[r²SCAN shifted to the HSE06 gap] Ta2Pd3S8 in Pbam: index of refraction for a-polarized light (589 nm) = 4.01, nb(589 nm) = 3.83, index of refraction along c at a wavelength of 589 nm = 4.06
[r2SCAN] CaMg2Sn2 in I4/mmm: shortest Sn–Sn bond length = 2.82 Å, dNN(Mg–Sn) = 2.88 Å, dNN(Ca–Sn) = 3.58 Å